Computed values

| crystal | symmetry | case | functional | remark | net spin moment of the cell [μB] | largest spin moment on one atom [μB] |
|---|---|---|---|---|---|---|
| BeZnSe2 | Pna21 | Bi substitutional on Se (Bi(Se)) (site 1 of 2), substitution level 1/16 | r2SCAN+D3(BJ) | - | 1 | 0.184 |
| Cs2Ag2ZrS3Se | P1 | Cl substituting for S (site 1 of 3), 1 in 12 | r²SCAN | - | 1 | 0.281 |
| In2Ga5Sb7 | R3m | neutral Ga vacancy (V(Ga)) (site 4 of 5), 42-atom host supercell | r2SCAN+D3(BJ)-ATM | doubtful: the moment doesn't fit the electron count, so bands are partly filled on this k-mesh | 0.649 | 0.111 |
| InGa6AlN8 | F-43m | neutral Cu at an interstitial site (Cu(i)), 32-atom host supercell | DD-r2SCANH | doubtful | 0.500 | 0.025 |
| In6Te2Se3S | P3m1 | Sn substitutional on In (Sn(In)) (site 6 of 6), substitution level 1/18 | rev-vdW-DF2 | doubtful | 0.365 | 0.051 |
| Zn2Cr3O8 | C2/m | Al substitutional on Zn (Al(Zn)), substitution level 1/4 | HSE | - | 13 | 2.194 |
| In7GaSe8 | - | neutral In vacancy (V(In)) (site 1 of 3) in a sheet, 32-atom host supercell | GGA-PBEsol | doubtful | 0.333 | 0.042 |
| LuGe2TaO8 | I-4 | N substituting for O (site 2 of 2), 1 in 16 | GGA-PBEsol | - | 1 | 0.560 |
| Tl2O | R-3m | neutral Tl vacancy (V(Tl)) (site 1 of 2), 24-atom host supercell | LDA+U | doubtful: the moment doesn't fit the electron count, so bands are partly filled on this k-mesh | 0.857 | 0.211 |
| MoSSe | - | P substituting for S in a sheet, 1 in 12 | DFT-LDA | - | 0.937 | 0.138 |
| Mn2FeTaO6 | R3 | Ag substitutional on Mn (Ag(Mn)) (site 1 of 2), substitution level 1/8 | r2SCAN+rVV10 | - | 16 | 4.277 |
| wolframite-type MgMoO4 | P2/c | Mn substituting for Mo, 1 in 4 | r²SCAN | - | 1 | 1.501 |
| Ba2UNiO6 | Fm-3m | neutral U vacancy, 40-atom cell | BLYP+U | doubtful: the moment doesn't fit the electron count, so bands are partly filled on this k-mesh | 6.302 | 1.742 |
| CdI2-type NiO2 | - | Sc substitutional on Ni (Sc(Ni)), substitution level 1/9 | r2SCAN+rVV10 | - | 1 | 0.112 |
| Sr3TiFe2O9 | P-3m1 | neutral Sr vacancy (V(Sr)) (site 2 of 2), 45-atom host supercell | HSEsol | - | 22 | 3.964 |
| delafossite LaCuO2 | R-3m | Cd substituting for La, 1 in 8 | r2SCAN+D3(BJ)-ATM | - | 1 | 0.096 |
| SnSb2Te4 | R-3m | Pt substituting for Sn, 1 in 4 | MS1 | doubtful | 0.017 | 0.003 |
| K2SrSnBr6 | R3 | neutral K self-interstitial (K(i)), 30-atom host supercell | HLE17 | - | 1 | 0.388 |
| Mg2Zn3SSe4 | R3m | neutral Mg vacancy (V(Mg)) (site 2 of 2), 40-atom host supercell | r2SCAN+D3(BJ) | doubtful: the moment doesn't fit the electron count, so bands are partly filled on this k-mesh | 1.669 | 0.300 |
| Rb2Cu2TiS4 | P42/mcm | Sb substitutional on Ti (Sb(Ti)), substitution level 1/4 | r²SCAN | doubtful | 0.333 | 0.093 |
| Cu2Cr3SbS8 | R-3m | Fe substitutional on Cu (Fe(Cu)), substitution level 1/4 | HSE | - | 21.02 | 3.440 |
| Fr2CuF6 | Fm-3m | Zn substitutional on Cu (Zn(Cu)), substitution level 1/4 | HSE | - | 1 | 0.518 |
| Zn3GaAlN4 | Cc | neutral N vacancy (V(N)) (site 1 of 4), 36-atom host supercell | GGA-PBEsol | - | 1 | 0.036 |
| cubic K3Bi | - | Si substitutional on Bi (Si(Bi)), substitution level 1/8 | r2SCAN+D4 | - | 1 | 0.601 |